Simulation summary

We ran RPBE on substitutional As on Si sites at the (103)[010] symmetric tilt grain boundary of C11b-WSi$_{2}$ (areal solute density 1/1.00 nm⁻²) (remark: not checked against measurements) and found that its minimum segregation energy over all sites, relative to a substitutional site in bulk WSi$_{2}$ (negative if bound) is -0.35 eV.